Compound, Symmetry, Functional, Formation energy from the elements [eV per atom]
SrCr2O4, P2_1/m, r²SCAN+U, -2.6
KCuCoBr5, C2/c, r²SCAN+U+rVV10, -0.9
WRhP2, P6_3/mmc, r2SCAN, -0.6
KTmSiS4, P21, r2SCAN, -1.6
TiCuGa2, P4/mmm, r2SCAN, -0.4
PbCd4Te5, Imm2, r²SCAN+rVV10, -0.4
AsTeCl, P3m1, r²SCAN+rVV10, -0.4
Mn2NiGaC, P4/mmm, r2SCAN, -0.1
NaSrTmCl6, P-31c, r²SCAN+rVV10, -2.6
Sc4RhCu2In, R-3m, r2SCAN, -0.5
Mg2CoIn3, P6_3/mmc, r2SCAN, 0.1
La2ZnSe, Cmcm, r²SCAN+rVV10, -1.2
ScMgCu4, F-43m, r2SCAN, -0.2
Cs2W2O7, P2_1/c, r2SCAN, -2.4
MnSnS2, R-3m, r2SCAN, -0.6
TaMn2Fe5, I4/mmm, r2SCAN, 0.1
Au6In2Si, R-3m, r2SCAN, -0.1
Sc2Mg2Ru, I4/mmm, r2SCAN, -0.3
K2CeCuF8, P-1, r2SCAN, -3.1
LaEuRu4Si4, P4/mmm, r2SCAN, -0.9
BaSrPd, C2/m, r²SCAN+rVV10, -0.4
SrMg5Ge2, Immm, r2SCAN, -0.3
Hf2SnP, P63/mmc, r2SCAN, -0.9
RbCu2MnCl8, P-1, r²SCAN+U+rVV10, -1.1
Ce2Cr2Si2C, C2/m, r2SCAN, -0.5
Cu4BrCl5, Pmmn, r2SCAN, -0.7
YScZn4, P6/mmm, r2SCAN, -0.4
Y8GaAl2, C2/m, r2SCAN, -0.3
FrKSe5, Cm, r²SCAN+rVV10, -0.7
YPdCu, P-6m2, r2SCAN, -0.6
YAuSn, P6_3mc, r2SCAN, -0.9
ScVCo, Imma, r2SCAN, -0.1